crystal, case, theory, remark, result
OH-terminated amorphous HfO₂ (6.7 OH nm⁻²), "reaction SiMe3(NEt2) → SiMe3* + NEt2* (with one of the surface's OH pulled off it and onto the Si, so that the unit has no bond to the surface; SiMe3(NEt2) = (diethylamino)trimethylsilane), 1.19 nm² cell, gas at 10 Pa", transition-state theory on ωB97M-V//r²SCAN+rVV10, r2SCAN+rVV10 missed its lab check on sticking probabilities; one patch of a glass that a learned potential made; with estimated vibrations, log10[k(250 °C)/s⁻¹] for the adsorbed precursor state reacting -4.3
bare Co(0001), "reaction [C4H10O3P]* + Ru(tmm)(CO)3 → [C4H10O3P]Ru(tmm)(CO)2* + CO (Ru(tmm)(CO)3 = tricarbonyl(trimethylenemethane)ruthenium) at a full inhibitor layer of butylphosphonic acid (bound by BuPO3H2 → PC4H10O3* + ½ H2; 5.4 per nm²), less one molecule per cell,, 1.47 nm² cell, gas at 10 Pa", transition-state theory on rev-vdW-DF2//r²SCAN+rVV10, not checked against measurements; an unconfirmed saddle; the top may be a constrained point on the way into the layer; with estimated vibrations, log10[k(250 °C)/s⁻¹] for the adsorbed precursor state reacting -21.5
OH-terminated amorphous SiO₂ (4.1 OH nm⁻²), "reaction O-[C3H9Si]* + TiI4 → O-TiI3* + [C3H9Si]I at a full inhibitor layer of (dimethylamino)trimethylsilane (bound by SiMe3(NMe2) + H* → SiC3H9* + C2H7N; 2.8 per nm²), less one molecule per cell,, 1.45 nm² cell, gas at 10 Pa", transition-state theory on optB88-vdW//r²SCAN+rVV10, not checked against measurements; one patch of a glass that a learned potential made; the slab has a lower form; with estimated vibrations, log10[k(400 °C)/s⁻¹] for the adsorbed precursor state reacting -2.9
"non-crystalline RuO₂ skin on Ru(0001) carrying 3.8 OH groups per nm² (native oxide of ruthenium, modelled)", "reaction Hf(NEtMe)4 → C12H31HfN4* + H* (by C-H scission; Hf(NEtMe)4 = tetrakis(ethylmethylamido)hafnium), 1.57 nm² cell, gas at 10 Pa", transition-state theory on rev-vdW-DF2//r²SCAN+rVV10, "this method missed its lab check on sticking probabilities; a lower, reacted state exists; a structure isn't fully relaxed; includes a change of the surface's moments; includes a rearrangement of the surface; its electronic state is in doubt; one patch of a glass that a learned potential made", log10[k(250 °C)/s⁻¹] for the adsorbed precursor state reacting 12.4
a-Si₃N₄ with 4.3 F/nm² and 4.3 NH/nm², "reaction Hf(OtBu)4 → Hf(OtBu)3* + OtBu* (opening one of the surface's Si-N bonds; Hf(OtBu)4 = tetrakis(tert-butoxo)hafnium), 1.16 nm² cell, gas at 10 Pa", transition-state theory on ωB97M-V//r²SCAN+rVV10, r2SCAN+rVV10 missed its lab check on sticking probabilities; a higher saddle may lie on the way; crowded by its periodic images; its edge-sharing tetrahedra may be unusually reactive; one patch of a glass that a learned potential made; the slab has a lower form; with estimated vibrations, log10[k(250 °C)/s⁻¹] for the adsorbed precursor state reacting 6.0
bare W(110) slab, "reaction Mo(MeCp)(CO)2(NO) → O* + C8H7MoNO2* (Mo(MeCp)(CO)2(NO) = dicarbonyl(methylcyclopentadienyl)(nitrosyl)molybdenum) at a full inhibitor layer of butanethiol (bound by BuSH → C4H9S* + ½ H2; 6.1 per nm²), less one molecule per cell,, 1.48 nm² cell, gas at 10 Pa", transition-state theory on rev-vdW-DF2//r²SCAN+rVV10, "not checked against measurements; from a constrained structure, not a true saddle; the inhibitors move aside, over an unknown barrier; the reference layer relaxed to a lower form; the top may be a constrained point on the way into the layer; with estimated vibrations", log10[k(250 °C)/s⁻¹] for the adsorbed precursor state reacting -8.1
bare Ru(0001) slab, "reaction Ru(acac)3 → Ru(acac)2* + acac* (Ru(acac)3 = tris(acetylacetonato)ruthenium) at a full inhibitor layer of butanethiol (bound by BuSH → C4H9S* + ½ H2; 5.7 per nm²), 1.57 nm² cell, gas at 10 Pa", transition-state theory on optB88-vdW//r²SCAN+rVV10, "not checked against measurements; a surface atom is drawn up, over an unknown barrier; from a constrained structure, not a true saddle; with estimated vibrations", log10[k(250 °C)/s⁻¹] for the adsorbed precursor state reacting -54.2
pristine (100) surface of TiN, "reaction Mo(cht)(CO)3 → C10H7MoO3* + H* (by C-H scission, on the surface's metal atoms; Mo(cht)(CO)3 = tricarbonyl(cycloheptatriene)molybdenum) at a full inhibitor layer of ethanol (bound by EtOH → C2H5O* + ½ H2; 6.7 per nm²), less one molecule per cell,, 1.78 nm² cell, gas at 10 Pa", transition-state theory on rev-vdW-DF2//r²SCAN+rVV10, not checked against measurements; with estimated vibrations, log10[k(250 °C)/s⁻¹] for the adsorbed precursor state reacting -13.0